Calculated properties

- BiThNSe2 (P4/nmm), temperature: 300: r2SCAN+rVV10 lattice thermal conductivity in its best direction at 300 K by the Boltzmann equation in r2SCAN 5.59 W/(m K), mean lattice thermal conductivity with one isotope of each element at 300 K by the Boltzmann equation in r2SCAN 3.95 W/(m K), share of the heat-carrying phonons' scattering that is by four-phonon collisions at 300 K by the Boltzmann equation in r2SCAN 9.1 %, free path beyond which half of the heat is carried at 300 K by the Boltzmann equation in r2SCAN 9.6 nm, lattice thermal conductivity along a at 300 K by the Boltzmann equation in r2SCAN 5.59 W/(m K), lattice thermal conductivity along b at 300 K by the Boltzmann equation in r2SCAN 5.59 W/(m K)
- In2TeSe2 (I41md): r2SCAN+rVV10 lattice thermal conductivity in its best direction at 300 K by the Boltzmann equation in r2SCAN 1.23 W/(m K)